DFT results

1. InNi2Sb3 in P1, no. 1: r2SCAN+rVV10 volume 23 Å³ per atom
2. In2SiO3 in I-42m: r2SCAN energy of formation -1.9 eV per atom
3. BaSrCu2S3 in Pnma: the learned potential PET-MAD, at its own relaxed structure and not DFT's volume in a learned potential, at its own relaxed structure 22.91 Å³ per atom, formation energy in a learned potential, at its own relaxed structures -1.447 eV per atom, energy above rivals in a learned potential, at its own relaxed structures 75 meV per atom
4. In2YN3 in Pnnm, no. 58: r2SCAN volume 15 Å³ per atom